DFT results

[DFT (PBE)] In2GaAlP4 (010) surface [Cm], 10.0-Å-thick slab: ionization potential = 5.30 eV
[DFT (r2SCAN)] InGaS3 [Cm], (010) surface, 7.7 Å film: ionization potential = 6.61 eV
[vdW-DF-cx] CdHgZn2S4 [P3m1], (11-20) surface, 10.0 Å film: ionization potential = 5.72 eV
[DFT (PBEsol)] fluorite SrF2 (110) surface, 10.0-Å-thick slab: ionization potential = 6.42 eV [expt.: SrF2 (Fm-3m): ionisation energy = 10.96 eV (printed as work function, Fermi energy plus half the gap)]
[DFT (PBE)] GaN, (10-10) slab, ≈11 Å thick, Ga → In substitution at the outermost Ga sites: ionization potential = 4.77 eV
[PBEsol+D3(BJ)] Ga2AlP3 (100) surface [I-4m2], 3.9-Å-thick slab: ionization potential = 5.78 eV
[HSE06@PBE] InGaN2 (11-20) surface [P3m1], 10.1-Å-thick slab: ionization potential = 6.09 eV
[DFT (PBEsol)] NaLaO2 (001) surface [I41/amd], 14.2-Å-thick slab: ionization potential = 3.23 eV
[hybrid DFT (HSE06)] La3LuO6 (010) surface [Cm], 5.8-Å-thick slab (remark: doubtful: the cell's symmetry or starting geometry may have kept it from a lower structure): ionization potential = 4.63 eV
[DFT (PBEsol)] Pb3S2Se [I4/mmm], (110) surface, 9.0 Å film: ionization potential = 4.42 eV
[DFT (PBE)] SrCaPBr [P4/mmm], (110) surface, 12.3 Å film: ionization potential = 3.34 eV
[DFT (PBE)] CsAuO (100) surface [Cmcm], 11.6-Å-thick slab: ionization potential = 2.79 eV
[HSE06@PBE] γ-TaNO (100) surface, 12.4-Å-thick slab: ionization potential = 7.69 eV
[DFT (PBEsol)] Mo3Se2STe3, 2D slab (remark: doubtful): ionization potential = 4.84 eV
[DFT (PBEsol)] Cd4As2S (11-20) surface [P3m1], 8.9-Å-thick slab: ionization potential = 5.14 eV
[revPBE] CdZnCl4, 2D slab: ionization potential = 7.81 eV